HgZnCdSe3 (Cc), uniaxial [010] strain of +2% | HSE06 | lattice constant a 7.274 Å | lattice constant b 13.02 Å | lattice constant c 7.265 Å | density 6.262 g/cm³ | mean distance to the nearest neighbour 2.541 Å | shortest distance from Zn to its first shell of neighbours 2.475 Å
Ca6GeO8 (Fm-3m) | PBEsol | shear modulus (Hill average) 73.02 GPa | Young's modulus (Hill average) 180.2 GPa | elastic constant C11 216.3 GPa | elastic constant C12 61.35 GPa | elastic constant C44 70.19 GPa | Poisson's ratio (Hill average) 0.234
Ta4Au (I4/m) | r2SCAN+SOC | density of states within about 0.4 eV of the Fermi level 0.828 states/eV per atom
La4SeS3Cl4 (Pm) | PBEsol | mean electronic relative permittivity 6.738 | long-wavelength refractive index (mean over directions) 2.596